We ran hybrid DFT (HSE06) on a H–Nb defect pair (H_i–Nb_Hf) in baddeleyite-type HfO2 (N↑ − N↓ equivalent to 1 μB at q = +1 and 0 μB at q = 0, higher-lying local minimum at q = +1) and found that its generalized coordinate change ΔQ, charge states +1/0 is 4.72 amu^½ Å and its maximum ionic displacement between the +1 and 0 charge states is 1.13 angstrom.